At the r²SCAN level, LiMg4Zn2AlTe8 [I-4m2] shows a net magnetization of 0.00 Bohr magnetons per atom.